{"compound": "cubic GaAs", "system": "O_As–Si_Ga, charge +2, Cs symmetry", "method": "RPBE at r2SCAN's lattice", "bond length O-Si (at the defect, 64-site cell, one k-point) [Å]": 1.656}